First-principles data

Q: What does WC give for the (001) face of IrTiSi2 (#11) (12.0 Å film)?
A: The electronic DOS in a window of about ±0.2 eV centered on the Fermi energy is 0.560 states/eV per atom.

Q: What does PBE give for Ba2InBi (Amm2)?
A: The electronic DOS in a window of about ±0.2 eV centered on the Fermi energy is 0.641 states/eV per atom and the mean Fermi speed is 3.075 10⁵ m/s.

Q: What does PBE give for a (001) thin film of RuTiSi (about 7 Å thick (on the ordered crystal's own axes), with Pt for the outermost Si)?
A: The electronic DOS in a window of about ±0.2 eV centered on the Fermi energy is 0.692 states/eV per atom.

Task: estimate the PBE result for CoPdO2 delafossite (remark: doubtful).
Answer: electronic DOS in a window of about ±0.2 eV centered on the Fermi energy 0.200 states/eV per atom

Q: What does PBEsol give for the (10-10) face of NiPd (#166) (3.8 Å film)?
A: The electronic DOS in a window of about ±0.2 eV centered on the Fermi energy is 1.744 states/eV per atom, the spin polarisation of the electronic states near the Fermi level is -70.56 % and the maximum spin magnetic moment on a single atom is 0.945 μB.

Q: What does PBEsol give for the (10-10) face of TaN (tantalum mononitride) (#194) (5.1 Å film)?
A: The electronic DOS in a window of about ±0.2 eV centered on the Fermi energy is 0.572 states/eV per atom.

Task: estimate the LDA result for the (010) face of WTaO4 (#65) (7.1 Å film).
Answer: electronic DOS in a window of about ±0.2 eV centered on the Fermi energy 0.457 states/eV per atom

Task: estimate the r2SCAN+D3(BJ) result for a 2D slab of PtHfSe3Te (#6) (1 layer).
Answer: electronic DOS in a window of about ±0.2 eV centered on the Fermi energy 0.183 states/eV per atom

Q: What does r2SCAN give for the (001) face of YGe3 (#63) (9.7 Å film) (remark: doubtful)?
A: The electronic DOS in a window of about ±0.2 eV centered on the Fermi energy is 0.483 states/eV per atom.

Q: What does PBEsol give for Ti2SiGe (#12)?
A: The electronic DOS in a window of about ±0.2 eV centered on the Fermi energy is 0.535 states/eV per atom and the mean Fermi speed is 3.400 10⁵ m/s.

Q: What does r2SCAN give for fluorite-type cobalt disilicide?
A: The electronic DOS in a window of about ±0.2 eV centered on the Fermi energy is 0.324 states/eV per atom and the mean Fermi speed is 7.873 10⁵ m/s.

Task: estimate the PBE+D3(BJ) result for a 2D slab of Td-tungsten telluride (2 layers).
Answer: electronic DOS in a window of about ±0.2 eV centered on the Fermi energy 0.187 states/eV per atom

Q: What does PBE give for NiFeSi4 (#166)?
A: The electronic DOS in a window of about ±0.2 eV centered on the Fermi energy is 0.431 states/eV per atom.

Q: What does r2SCAN+D3(BJ) give for CuSnO2 (#99)?
A: The electronic DOS in a window of about ±0.2 eV centered on the Fermi energy is 0.360 states/eV per atom and the mean Fermi speed is 3.860 10⁵ m/s.

Q: What does MS2 give for CuAl2 (#47)?
A: The electronic DOS in a window of about ±0.2 eV centered on the Fermi energy is 0.290 states/eV per atom.

Q: What does revPBE give for the (100) face of orthorhombic platinum silicide (#62) (13.9 Å film)?
A: The electronic DOS in a window of about ±0.2 eV centered on the Fermi energy is 0.298 states/eV per atom.

Q: What does LDA give for a 2D slab of Sc2SeTe2 (#166) (1 layer)?
A: The electronic DOS in a window of about ±0.2 eV centered on the Fermi energy is 0.111 states/eV per atom.

Task: estimate the PBEsol result for the (100) face of Co2Sb (#129) (5.6 Å film).
Answer: electronic DOS in a window of about ±0.2 eV centered on the Fermi energy 1.265 states/eV per atom, spin polarisation of the electronic states near the Fermi level -52.45 % and maximum spin magnetic moment on a single atom 1.391 μB

Task: estimate the PBE+D3 result for the (110) surface of LiAuCuIn (F-43m) (8.8 Å film).
Answer: electronic DOS in a window of about ±0.2 eV centered on the Fermi energy 0.384 states/eV per atom

Q: What does PBE give for the (110) surface of MgNi2Sn (Fm-3m) (8.7 Å film)?
A: The electronic DOS in a window of about ±0.2 eV centered on the Fermi energy is 0.580 states/eV per atom.

Q: What does PBE+D3(BJ) give for a sheet of HfTaSn2S8 (P2/m) (2 layers)?
A: The electronic DOS in a window of about ±0.2 eV centered on the Fermi energy is 0.149 states/eV per atom.

Q: What does PBE give for the (110) face of beta-Ni4Mo (8.1 Å film)?
A: The electronic DOS in a window of about ±0.2 eV centered on the Fermi energy is 1.318 states/eV per atom.

Task: estimate the PBE result for the (001) surface of FeB-type HfSi (Pnma) (7.9 Å film).
Answer: electronic DOS in a window of about ±0.2 eV centered on the Fermi energy 0.765 states/eV per atom

Task: estimate the PBEsol result for a (110) thin film of GaCo (about 12 Å thick).
Answer: electronic DOS in a window of about ±0.2 eV centered on the Fermi energy 0.598 states/eV per atom

Q: What does PBE+D3(BJ) give for NbFeTe3 (#11)?
A: The electronic DOS in a window of about ±0.2 eV centered on the Fermi energy is 0.484 states/eV per atom, the spin polarisation of the electronic states near the Fermi level is 7.48 % and the maximum spin magnetic moment on a single atom is 2.042 μB.

Q: What does PBEsol give for the (110) face of AlMoTi2 (#225) (8.9 Å film)?
A: The electronic DOS in a window of about ±0.2 eV centered on the Fermi energy is 1.034 states/eV per atom.

Q: What does r2SCAN give for AlNiCoTi (#99)?
A: The electronic DOS in a window of about ±0.2 eV centered on the Fermi energy is 0.885 states/eV per atom and the mean Fermi speed is 2.745 10⁵ m/s.

Q: What does PBE+D3 give for ZnSiPAs (#160)?
A: The electronic DOS in a window of about ±0.2 eV centered on the Fermi energy is 0.274 states/eV per atom and the mean Fermi speed is 4.333 10⁵ m/s.

Task: estimate the PBE result for the (11-20) face of InAg3 (#187) (4.6 Å film) (remark: doubtful).
Answer: electronic DOS in a window of about ±0.2 eV centered on the Fermi energy 0.482 states/eV per atom

Q: What does LDA give for a 2D slab of PtPI (#156) (2 layers)?
A: The electronic DOS in a window of about ±0.2 eV centered on the Fermi energy is 0.434 states/eV per atom.

Q: What does LDA give for the (11-20) surface of HgGeSb2 (R3m) (6.7 Å film)?
A: The electronic DOS in a window of about ±0.2 eV centered on the Fermi energy is 0.593 states/eV per atom.

Q: What does PBE give for the (010) face of CoTe2 (cobalt ditelluride) (#58) (9.3 Å film)?
A: The electronic DOS in a window of about ±0.2 eV centered on the Fermi energy is 0.656 states/eV per atom.